Calculated properties

| crystal | space group | method | remark | energy of mixing from RhPt2Cu5 and RhPt2Ni5 in the I4/mmm structure [meV/atom] |
|---|---|---|---|---|
| RhPt2CuNi4 | I4/mmm | HSE06 | doubtful: it includes the strain energy of another functional's geometry | 13.22 |